Bi3Sb3S4Te5 (P1), 2D sheet, 2 layers
functional: sX-LDA
calculated band gap: 0.54 eV